Calculated properties

(211) tetragonal Zr2N surface (P42/mnm, tetragonal)
functional: r2SCAN
work function: 3.15 eV

(10-12) hexagonal HgZr4N3 surface (P63/mmc, hexagonal)
functional: PBEsol
work function: 3.12 eV

(113) tetragonal AcSi2 surface (P42/mmc, tetragonal)
functional: r2SCAN+rVV10
work function: 3.39 eV

(01-13) trigonal Zr2Pt2N surface (P-3m1, trigonal)
functional: r2SCAN
work function: 3.78 eV

(331) cubic IrCuBe2 surface (Fm-3m, cubic)
functional: r2SCAN
work function: 4.92 eV

(105) orthorhombic Sc5AsSe4 surface (Immm, orthorhombic)
functional: r2SCAN
work function: 3.15 eV

(010) orthorhombic Ba3Cu4Si2 surface (Cmmm, orthorhombic)
functional: r2SCAN
work function: 2.72 eV

(101) monoclinic CsPd2Rh2O8 surface (C2/m, monoclinic)
functional: r2SCAN
work function: 4.56 eV

(331) cubic FeRh2Cu surface (Fm-3m, cubic)
functional: r2SCAN
work function: 4.52 eV

(0001) hexagonal CsNb3Ge5 surface (P6/mmm, hexagonal)
functional: r2SCAN+rVV10
work function: 3.34 eV

IrGe2 (Cmce), (210) surface
functional: r2SCAN
work function: 4.80 eV

CaCoSi2 (P21/m), (111) surface, no spin
functional: r2SCAN
work function: 3.80 eV

(103) orthorhombic Th2Tc3CoSi4 surface (Ibam, orthorhombic), nonmagnetic calculation
functional: r2SCAN
work function: 4.00 eV

(01-12) trigonal Ti2Os surface (P-3m1, trigonal)
functional: r2SCAN
work function: 3.99 eV

(0001) hexagonal Mn2Ni3Ga surface (P63/mmc, hexagonal)
functional: r2SCAN
work function: 4.12 eV

(112) orthorhombic TaCoSi surface (Pnma, orthorhombic), nonmagnetic calculation
functional: r2SCAN
work function: 4.63 eV

(231) tetragonal Pd4Pb surface (I4/m, tetragonal)
functional: r2SCAN
work function: 4.63 eV

(213) tetragonal VRe4B3 surface (I4/mcm, tetragonal)
functional: PBEsol
work function: 4.82 eV

(10-11) rhombohedral PbScS2 surface (R-3m, rhombohedral)
functional: r2SCAN
work function: 4.37 eV

(0001) trigonal Hf3HgB5H surface (P-3m1, trigonal)
functional: r2SCAN
work function: 3.90 eV

V7Mn6Fe2 (P2/m), (101) surface
functional: r2SCAN
work function: 4.14 eV

(001) beta-cupric selenide surface
functional: r2SCAN
work function: 5.76 eV

(001) tetragonal Na4PtO5 surface (I4/m, tetragonal)
functional: r2SCAN
work function: 4.56 eV

(102) orthorhombic SrCaPd surface (Pnma, orthorhombic)
functional: r2SCAN
work function: 2.70 eV